Computed values

Calculations on ThTe5 (#63) with r2SCAN+D4 yield a net magnetic moment μ of 0.00 μB/atom.
Calculations on Ni5O4(O2) (#166) with r²SCAN yield a net magnetic moment μ of 0.00 μB/atom.
With r2SCAN+rVV10, we obtain for CdBi2 (#205) a net magnetic moment μ of 0.00 μB/atom.
Calculations on Cu2GeO3 (Cm) with HSE yield a net magnetic moment μ of 0.00 μB/atom.
Calculations on V4ReSi3 (#140) with r²SCAN yield a net magnetic moment μ of 0.00 μB/atom.
With HSEsol, we obtain for Te3Se3 (#146) a net magnetic moment μ of 0.00 μB/atom.
Calculations on B3 magnesium monosulfide with HSEsol yield a net magnetic moment μ of 0.00 μB/atom.
Calculations on Li3InP2 (#137) with HSE yield a net magnetic moment μ of 0.00 μB/atom.
Calculations on NaThAgAs2 (P3m1) with r²SCAN yield a net magnetic moment μ of 0.00 μB/atom.
With r²SCAN, we obtain for LiAsTe2 (#148) a net magnetic moment μ of 0.00 μB/atom.
With r²SCAN, we obtain for RuOsBe2Ge2 (P4mm) a net magnetic moment μ of 0.00 μB/atom.
With HSE, we obtain for V2O5 (Pmmn) a net magnetic moment μ of 0.00 μB/atom.